InGeS3 (P-31m), sheet, 1 layer by HISS → computed E_gap 3.13 eV